DFT results

MACE-MPA-0+D3(BJ) (machine-learned potential) run on ordered InSe₀.₇₅S₀.₂₅ (Pm, no. 6) finished: formation energy = -0.5 eV/atom
PET-OMat-S (machine-learned potential) run on B2 TiZn (Pm3̄m, no. 221), Mo_Ti center, sublattice concentration 1/16 finished: substitution energy = 1.0 eV